DFT results

- SrCaHfZrO6 (F-43m, no. 216): r2SCAN meta-GGA (remark: doubtful) harmonic average of the effective mass of holes over crystal directions 1.269 m₀
- magnesium cadmium zinc oxide Mg3CdZn2O6 (Cm, no. 8), (001) plane strained biaxially by +1%: DFT (PBE) (remark: doubtful) harmonic average of the effective mass of holes over crystal directions 0.978 m₀
- LiBeAs (P4/nmm): DFT (PBE) harmonic average of the effective mass of holes over crystal directions 0.286 m₀
- alpha-cristobalite SiO2 (P41212, no. 92), +1.12% [110]/[001] shear strain: DFT-LDA harmonic average of the effective mass of holes over crystal directions 1.717 m₀
- Ga2Al2P3As (Pm, no. 6), uniaxial strain ε = +1.2% along [100]: DFT (PBEsol) harmonic average of the effective mass of holes over crystal directions 0.223 m₀, energy difference ΔE with respect to the unstrained lattice 1.111 meV per atom, σ_uniaxial (tensile > 0) 1.488 GPa
- magnesium zinc oxide MgZnO2 (P3m1, no. 156): DFT (PBEsol) harmonic average of the effective mass of holes over crystal directions 0.937 m₀
- cadmium aluminum oxide CdAl2O4 (R3m, no. 160): DFT (PBEsol) (remark: doubtful) harmonic average of the effective mass of holes over crystal directions 3.550 m₀
- YSc2Ga3N6 (Cm), on the lattice of YSc2In3N6: r2SCAN meta-GGA harmonic average of the effective mass of holes over crystal directions 0.734 m₀
- Na3SbS3 (R3c), at 4 GPa: DFT (PBEsol) harmonic average of the effective mass of holes over crystal directions 0.653 m₀
- Zn6S2Se3Te (P3m1, no. 156), +4.5% [0001]/[1-100] shear strain: PBE+D3(BJ)+U harmonic average of the effective mass of holes over crystal directions 0.320 m₀
- lanthanum lutetium oxide LaLuO3 (P3m1, no. 156): DFT (PBEsol) harmonic average of the effective mass of holes over crystal directions 1.138 m₀, G_Hill 32.18 GPa, polycrystalline Young's modulus (Hill) 89.47 GPa, second-order elastic constant C11 224.8 GPa, second-order elastic constant C12 153.2 GPa
- LuTlTe2 (I4/mcm): vdW-DF-C09 (remark: doubtful) harmonic average of the effective mass of holes over crystal directions 0.283 m₀
- magnesium zinc oxide Mg2Zn3O5 (Imm2, no. 44), (001) in-plane biaxial strain of -2.25%, no out-of-plane cell relaxation: DFT (PBEsol) (remark: doubtful) harmonic average of the effective mass of holes over crystal directions 0.797 m₀
- zirconium titanium oxide Zr3TiO8 (Pmm2, no. 25): rSCAN harmonic average of the effective mass of holes over crystal directions 1.603 m₀
- Zn4GeSiO8 (I-4): DFT (PBEsol) (remark: doubtful) harmonic average of the effective mass of holes over crystal directions 3.056 m₀
- GeBi2S2Te2 (R3m, no. 160): rVV10 harmonic average of the effective mass of holes over crystal directions 0.510 m₀